Simulation summary

amorphous Ti0.6Ba0.4O1.6 on 4H-SiC by dielectric-dependent PBE0 (remark: a learned potential made the glass) → calculated insulator band gap 5.711 eV
GaN/a-Y0.7Ba0.3O1.35 interface by dielectric-dependent PBE0 (remark: a learned potential made the glass) → calculated insulator band gap 5.155 eV
amorphous Be0.9Ti0.1O0.94N0.1 on GaN by dielectric-dependent PBE0 (remark: a learned potential made the glass) → calculated insulator band gap 6.117 eV
GaN/a-Sn0.6Ta0.4O2.2 interface by dielectric-dependent PBE0 (remark: a learned potential made the glass) → calculated insulator band gap 4.433 eV